First-principles data

Ge–H oxidation reaction of GeH(GeH₃)₂-H (a model cluster for germanium) with the ClO⁻ ion in aqueous solution, oxidation in a single elementary step, 1 molar etchant, 3 more waters included explicitly by PBE0-D3(BJ)/SMD//B3LYP-D4 (remark: this method missed its lab check; the change with temperature is unreliable; B3LYP-D4 and ωB97M-V disagree, so the saddle may be misplaced; ωB97M-V's barriers for Ge and SiGe are far above those from measured etch rates) => log10 of the Eyring rate per bond in s⁻¹ (80 °C, 1 mol/L of etchant) -3.7
perovskite SrTiO3 with 4 Ca for Sr in 8 formula units, one quasi-random cell, (001) film at -1% biaxial strain, space group Pm, pseudocubic axes a ≤ b by PBEsol (remark: the same calculation in r2SCAN+rVV10 missed its lab check; the perovskite cell's tilts and polarity may come from its cation order; for one orientation of the dopants; the cell is polar, so this may be a frozen ferroelectric's response; r2SCAN+rVV10 missed a lab check of how strain shifts anatase's soft mode; omits the quantum motion that keeps real SrTiO3 non-polar) => soft-mode frequency along a 89 cm-1, soft-mode frequency along b 40 cm-1, soft-mode frequency along c 110 cm-1, soft-mode share of the ionic permittivity along a 0.43, soft-mode share of the ionic permittivity along b 0.17, soft-mode share of the ionic permittivity along c 0.17
reaction 2 [AlCl3]2(g) + 1/2 [ScCl3]2(g) + 6 H2(g) → Al3Sc(s) + AlCl3(g) + 12 HCl(g) by rev-vdW-DF2 (remark: this method missed its lab check, putting depositions too far uphill) => electronic reaction energy 14.93 eV, reaction free energy with each gas at 1 bar (200 °C) 11.76 eV, reaction free energy with each gas at 1 bar (300 °C) 11.12 eV, reaction free energy with each gas at 1 bar (400 °C) 10.48 eV
interstitial hydrogen near the interfaces of a HfO₂/SiO₂ bilayer dielectric on Si(001), 1.6 Å into the amorphous SiO2 from interface 1, the upper (001) face of Si against SiO2, bonded to 1 Si at charge +1, bonded to 1 Si at charge -1, Fermi level at the VBM of Si, against H2 molecules by r2SCAN (remark: one site in one model; not checked against measurements) => formation energy (charge -1) 1.01 eV
near-interface oxygen vacancy in a-Al₂O₃/a-SiO₂, 2.1 Å deep in the a-Al₂O₃ layer measured from interface 1, bonded to 3 Al by HSE06 (remark: one site in one model; a metastable level; this method missed its lab check) => transition level above valence band of amorphous Al2O3 (+1/0) 3.36 eV, transition level below conduction band of amorphous Al2O3 (+1/0) 2.08 eV, transition level above valence band of amorphous SiO2 (+1/0) 3.88 eV, transition level below conduction band of amorphous SiO2 (+1/0) 3.59 eV
amorphous In-Ga oxide (In:Ga = 1:2), Ga atom (neighbours O at 1.77, 1.78 and 1.82 Å; nearest metal Ga at 3.20 Å; 2.11 Å from the defect) at an O vacancy (charge +2; the missing O was bonded to 2 In and 1 Ga; nearest metals Ga at 2.1 Å, In at 2.4 Å, In at 2.7 Å, Ga at 3.0 Å and Ga at 3.4 Å) by LAK on r2SCAN geometries (remark: such values missed their lab check; a learned potential made the glass) => quadrupole coupling C_Q of ⁷¹Ga 61.0 MHz, field-gradient asymmetry η 0.09
the reaction CHOH* → COH* + H* on Mo/N-terminated β-Mo2N(001) by harmonic transition-state theory on r2SCAN+rVV10//rev-vdW-DF2 (remark: the same calculation in rev-vdW-DF2 missed its lab check on barriers; only an estimate, as no saddle converged) => log10 of the backward rate constant in s⁻¹ (300 °C, per site at unit coverages) 5.5
Si₃₆N₂₂C₂₈H₅₄ model of a-SiCN:H at 39 at% H, reaction Si-N + NH3 → Si-NH2 + H-N of one molecule with one Si-N bond, one representative bond, length 1.72 Å, reacting Si center with 2 N and 2 C neighbors, departing N with 3 Si at 113° and 121° relative to the bond by r2SCAN+rVV10 (remark: this method missed its lab check on reaction energies; the glass is a bond-switching model; other bonds change too; the attacked bond doesn't fully break) => reaction energy (from the free gas and the empty glass, negative if favourable) 1.42 eV
monoclinic (P21/c) ZrO2 with Ge on 6.25% of the cation sites, stress-free, one quasi-random Zr30Ge2O64 cell by PBEsol (remark: not checked against measurements) => energy relative to the polar Pca21 phase -45.9 meV per formula unit
InGaZnO4 (P2/m), Re on Ga's site, Ga and Zn ordered in rows, charge +4, atom: O with 1 Re at 1.76 Å and 2 Zn at 2.17 Å, 1.8 Å from the defect by r2SCAN => Bader charge of O (ground state) -0.96 e
WCl₅ precursor or reactant on a fluorinated monoclinic HfO₂(1̄11) surface with 18.3 fluorine atoms per nm², molecular adsorption, coverage 0.76 nm⁻² by RPBE-D3//r2SCAN+rVV10 (remark: not checked against measurements; the surface is metastable, as it has a lower form; a bond of the surface opens) => adsorption energy (negative if bound) -1.07 eV
amorphous Al2O3, one Ne atom, at one cell's bottleneck, in a ring of 5 Al and 5 O atoms, centred 1.81 Å from the nearest atom of the undisturbed glass, closest contact Ne to Al 2.17 Å by PBE0-D3(BJ) on r2SCAN+rVV10 geometries (remark: not checked against measurements; a learned potential made the glass; bonds of the glass change) => barrier to permeation (highest point of the easiest path through the glass, relative to the free gas) 3.26 eV, barrier to diffusion (highest point of the easiest path through the glass, relative to the lowest site) 3.11 eV
zinc-blende SiC (3C, F-43m) with 3.12% Sn substitution on the Si sublattice (1.5×10²¹ dopants/cm³), periodically repeated neutral impurity with -43m point symmetry, at the pure host's r2SCAN lattice constants by r2SCAN (remark: not checked against measurements) => mean nearest-neighbor distance of Sn 2.084 Å, displacement of Sn from the lattice site 0.00 Å, mean nearest-neighbor distance of the replaced atom in the undoped host 1.887 Å
gaseous FeF2(CO)4, name: tetracarbonyldifluoroiron by ωB97X-D3(BJ) (remark: a ground state's spin is unsure) => Fe-F distance (center to ligand) 1.880 Å, shortest Fe-C distance (center to ligand) 1.850 Å, longest Fe-C distance (center to ligand) 1.898 Å, smallest C-Fe-C angle 96 degrees, largest C-Fe-C angle 162 degrees, smallest C-Fe-F angle 84 degrees
GaN (gallium(III) nitride), nearest-neighbor Nᵢ–Nᵢ pair, charge +2, Cs symmetry, local vibrational mode: the 3rd highest of 8 found about its light atoms, mainly a stretch of N-N by r2SCAN (remark: the defect has a further local mode, which wasn't calculated) => harmonic wavenumber 1129 cm-1, harmonic wavenumber (¹⁵N in place of ¹⁴N at both of the defect's N) 1109 cm-1, harmonic wavenumber (¹⁵N in place of ¹⁴N at an N 1.36 Å from the defect's N) 1115 cm-1
Al substituting for Ni at the Σ3 (112)[1-10] symmetric tilt grain boundary in CsCl-type NiAl, substituting on the most open Ni site, one antisite atom per 0.80 nm² by r2SCAN (remark: not checked against measurements) => segregation energy from a substitutional site in bulk NiAl (negative if bound) -0.21 eV
dissociative electron attachment to gas-phase NbF₄Cl yielding NbF₄⁻ + Cl by r2SCAN-D4//ωB97X-D3(BJ) (remark: not checked against measurements) => thermochemical threshold energy at 0 K 2.54 eV
C40 TaSi2(0001) / 7 atomic planes of Ta-terminated rock-salt TaN(111) / C40 TaSi2(0001) junction, lowest layer named first, shared in-plane supercell holding 3:7:3 surface cells, peak strain 0.4%, angle between close-packed rows across the lower interface 17°, across the upper 17° by PBEsol (remark: the same calculation in r2SCAN missed its lab check; an idealized interface) => work of adhesion (between the TaN and the upper TaSi2) 4.99 J/m²
hexagonal La2O3 (P-3m1), interstitial O, charge 0, on the O site with 6 La at 2.73 Å, atom: O with 1 O at 1.46 Å and 4 La at 2.45 to 3.14 Å, part of the defect by HSE06 ΔSCF on r2SCAN geometries (remark: such values missed their lab check) => core-level O 1s binding-energy shift (relative to the mean over O's sites in the perfect crystal) 2.87 eV
an O vacancy with added 2 F near the interface of orthorhombic Hf0.5Zr0.5O2(100) on amorphous SiO2, 0.3 Å into the orthorhombic Hf0.5Zr0.5O2 from interface 1 by r2SCAN (remark: one site in one model; the defect moves or rebonds away from this site; not checked against measurements) => binding energy (positive if bound) relative to 2 free F atoms (charge +2 before and after) 5.51 eV, binding energy (positive if bound) relative to 2 free F atoms (Fermi level at the VBM of orthorhombic Hf0.5Zr0.5O2) 5.51 eV
reaction AlCpCl* → Al(Cp)* + Cl* on Al-terminated θ-CuAl2(001) by RPBE//rev-vdW-DF2 => activation barrier from the adsorbed reactant 0.92 eV
unsaturated Si bond on an Si atom bonded to one Ge, one O and one Si near the interface of HfO₂/SiO₂ on Si₀.₇₅Ge₀.₂₅(001) with the in-plane lattice constant of Si, 0.6 Å into the Si0.75Ge0.25 from interface 1, the upper (001) face of Si0.75Ge0.25 against SiO2, total charge -1, reaction: Si-H → H in one of that atom's back bonds by r2SCAN (remark: one path at one site in one model; the end is hardly a minimum; a carrier stays in the bands, so the reacting atoms have another charge; the same calculation in HSE06 missed its lab check) => reverse barrier 0.02 eV, reaction energy (final less initial state) 2.13 eV
model SiOCH: methylated a-SiO₂, 2.8 Si-CH₃ nm⁻², 1.4 OH nm⁻², reaction O-[C4H12NSi]* + RuCp2 → O-Ru(C5H5)* + [C4H12NSi]C5H5 (RuCp2 = bis(cyclopentadienyl)ruthenium) at a full inhibitor layer of bis(dimethylamino)dimethylsilane (bound by SiMe2(NMe2)2 + H* → SiC4H12N* + C2H7N; 0.7 per nm²), supercell area of 1.45 nm² by ωB97M-V//r2SCAN+rVV10 (remark: not checked against measurements; a higher saddle may lie on the way; one patch of a glass that a learned potential made; the slab may have a lower form) => transition-state energy (relative to the separated reactants) 3.12 eV, activation barrier (from the adsorbed state) 3.81 eV
aqueous conversion of C8H5O4⁻ (singlet, protonated at carboxyl O) to C8H5O4⁻ (singlet, closed by a hydrogen bond from an acidic OH to another of its oxygens, protonated at carboxyl O), ligand, in any protonation state: phthalate by PBE0-D3(BJ)/SMD//B3LYP-D4 with no outer waters (remark: not checked against measurements) => standard Gibbs energy change at 25 °C -28.4 kJ/mol